ilmenite-type MnGeO3 (R-3), pressure: 20 GPa | HSE06 | theoretical band gap 3.92 eV
ε-TaN (P-62m) | WC | theoretical band gap 0.00 eV; vs measured: band gap 0 eV (ε, hexagonal, a metal, no gap)
SrCaTi2O6 (strontium calcium titanium oxide) (P4/mmm), keeping the SrCaHf2O6 lattice | HSE06 | theoretical band gap 2.92 eV
double perovskite MoCaBa2O6, +1.5% isotropic strain within the (001) plane | PBE | theoretical band gap 2.03 eV
CoNiAl2 intermetallic (P2/m), -0.75% isotropic strain within the (010) plane | PBE | theoretical band gap 0.00 eV
ordered Si2.5Ge0.5N4 (Pm), +3% isotropic strain within the (001) plane | PBE0@PBE | theoretical band gap 5.61 eV
ZrHf2Se3Te3 (P3m1), +0.5% isotropic strain within the (0001) plane | LDA+SOC | theoretical band gap 0.00 eV
CaMgOS (R3m) | HSE06@PBE (remark: doubtful: the cell's symmetry or starting geometry may have kept it from a lower structure) | theoretical band gap 3.29 eV